Computed values

LiCu4As (space group Cmcm, No. 63) by r²SCAN+rVV10 → volume 13 Å³ per atom
beta-lead(II) oxide by r²SCAN+rVV10 → density 9.64 g/cm³, energy above competing phases -193 meV/atom, cohesive energy 4.24 eV/atom [experiment: density = 9.6 g/cm³ (β, orthorhombic (massicot)), cohesive energy = 3.4134 eV per atom (yellow, 0 K)]
Tl3NbTe4 (space group I-43m, No. 217), temperature: 600, doping: 21 by a constant relaxation time in r²SCAN with spin-orbit coupling → Seebeck coefficient with 10²¹ electrons per cm³ at 600 K from the bands alone -147 μV/K, Seebeck coefficient with 10²¹ holes per cm³ at 600 K from the bands alone 126 μV/K
TaTeSe (space group C2/m, No. 12) by vdW-DF3-opt2 → net moment 0.0 μB per atom
YCoBC (space group P4/nmm, No. 129) by r2SCAN meta-GGA → energy of formation -0.4 eV per atom
AuSnBi (space group F-43m, No. 216) by r2SCAN meta-GGA → net moment 0.0 μB per atom
lead indium niobate (space group Imm2, No. 44) by HSE06 hybrid DFT → volume 14 Å³ per atom
Te2O3F2 (space group Pmn21) by G0W0@r²SCAN (with r²SCAN's spin-orbit coupling added) → computed least direct gap by G0W0 with spin-orbit coupling 5.93 eV, computed excess of the least direct gap over the band gap by G0W0 with spin-orbit coupling 0.14 eV
LiAcSb2Se (space group Cm), wavelength: 1064, thickness: 10 by r²SCAN+rVV10, for the best-conducting or the mean polarisation (remark: above a zero of ε1 at 2.98 eV that is too damped to count) → energy of the lowest plasmon for the best-conducting or the mean polarisation 12.66 eV
AlNSCl3 (space group C2/m) by HSE06+D3 → computed band gap 3.1 eV
MgGeAs2 (space group I-42d), temperature: 300 by Boltzmann equation in PET-OMAD (on a structure that the potential relaxed and DFT didn't) → free path beyond which half of the heat is carried at 300 K by the Boltzmann equation in a learned potential 75.4 nm
CaUO4 (space group R-3m) by r²SCAN+rVV10 → lowest optical vibration 165 cm⁻¹, highest vibration at Γ, with the longitudinal shift 760 cm⁻¹, total width of the hyperbolic ranges 449 cm⁻¹
PmInSe2 (space group R-3m, No. 166) by r2SCAN meta-GGA → energy of formation -1.5 eV per atom
Cs3SbTe4 (space group I-43m, No. 217) by HSE06 hybrid DFT → computed least direct gap 1.54 eV
cesium bromodiiodide (space group Pnma, No. 62) by r²SCAN+rVV10 → energy of formation -1.1 eV per atom
K2Hf(BO3)2 (space group P-3, No. 147) by r²SCAN, on the structure from r²SCAN → electronic permittivity in r2SCAN 2.80